{"compound": "YIr₂O₆", "space_group": "P3̄1m, no. 162", "system": "(112̄0) face, d_slab = 5.2 Å", "method": "r2SCAN", "remark": "not the ground state", "EA [eV]": 5.43}
{"compound": "InNiO₃", "space_group": "Pnma, no. 62", "system": "(100) face, d_slab = 10.6 Å", "method": "HSE06", "remark": "doubtful", "EA [eV]": 6.12}
{"compound": "Ga3Al2Sb5", "space_group": "C2", "system": "(100) surface, 14.5 Å film", "method": "HISS", "EA [eV]": 4.36}
{"compound": "NaMg₂AlS₄", "space_group": "I4̄2m, no. 121", "system": "(100) face, d_slab = 6.0 Å", "method": "r2SCAN+rVV10", "EA [eV]": 3.45}
{"compound": "PbGe₂Br₆", "space_group": "C2/m, no. 12", "system": "nanosheet, layer number N = 1", "method": "HISS", "EA [eV]": 4.01}
{"compound": "HgPb₂Br₄", "space_group": "C2/m, no. 12", "system": "(110) face, d_slab = 12.7 Å", "method": "optPBE-vdW", "EA [eV]": 4.07}
{"compound": "SrLaCuTe₃", "space_group": "P2₁/m, no. 11", "system": "(010) face, d_slab = 8.7 Å", "method": "PBEsol", "EA [eV]": 3.44}
{"compound": "LaFAt₂", "space_group": "R3m, no. 160", "system": "nanosheet, N = 3 layers", "method": "LDA", "remark": "doubtful: the result may have an error that comes from the set-up or the analysis", "EA [eV]": 3.90}
{"compound": "CaZnOS", "space_group": "P6₃mc, no. 186", "system": "(112̄0) face, d_slab = 3.7 Å", "method": "r2SCAN", "EA [eV]": 2.06}
{"compound": "Rb₂YScS₄", "system": "(112̄0)-oriented slab, thickness ≈ 8 Å, K substituted for the outermost Rb", "method": "HSE12", "EA [eV]": 1.77}
{"compound": "InAlP₂", "space_group": "I4̄2d, no. 122", "system": "(110) face, d_slab = 8.0 Å", "method": "HSE06", "EA [eV]": 3.82}
{"compound": "GaSF", "system": "tin-for-gallium substitution in a sheet, 1 out of 12", "method": "HISS", "remark": "doubtful", "EA [eV]": 5.66}
{"compound": "CaMgSi2P4", "space_group": "I-4", "system": "(100) surface, 15.8 Å film", "method": "PBEsol", "EA [eV]": 4.55}
{"compound": "BaZrN₂", "space_group": "P4/nmm, no. 129", "system": "(100) face, d_slab = 4.1 Å", "method": "HSE06", "EA [eV]": 1.15}
{"compound": "Ba₂MgF₆", "space_group": "P3̄m1, no. 164", "system": "(101̄0) face, d_slab = 9.9 Å", "method": "optB88-vdW", "EA [eV]": 1.00}
{"compound": "Na₂CrF₄", "space_group": "P2₁/c, no. 14", "system": "(010) face, d_slab = 18.7 Å", "method": "SCAN+rVV10", "EA [eV]": 1.22}
{"compound": "Cs₂TiBr₅I", "space_group": "I4mm, no. 107", "system": "(100) face, d_slab = 11.5 Å", "method": "LDA", "EA [eV]": 5.07}
{"compound": "AgBS₂", "system": "(100)-oriented slab, roughly 13 angstroms thick, using the ordered phase's crystallographic axes, outermost sulfur atoms replaced by tellurium", "method": "SCAN+rVV10", "EA [eV]": 4.07}
{"compound": "Sn4PtS9Se", "space_group": "Cm", "system": "sheet, 2 layers", "method": "r2SCAN+D3(BJ)", "remark": "doubtful", "EA [eV]": 5.06}
{"compound": "SrMn2F6", "space_group": "P-31m", "system": "(10-11) surface, 10.5 Å film", "method": "r2SCAN+rVV10", "EA [eV]": 2.42}
{"compound": "HfZr₂S₃Se₃", "space_group": "R3, no. 146", "system": "nanosheet, N = 2 layers", "method": "LDA", "remark": "doubtful", "EA [eV]": 5.57}
{"compound": "GaTaO₄", "space_group": "C2/m, no. 12", "system": "(100) face, d_slab = 18.0 Å", "method": "PBEsol", "EA [eV]": 3.02}
{"compound": "Sc4N2Se3", "space_group": "C2/m", "system": "(010) surface, 3.7 Å film", "method": "PBEsol", "EA [eV]": 3.52}
{"compound": "CdI₂", "system": "nanosheet", "method": "SCAN+rVV10", "EA [eV]": 3.83}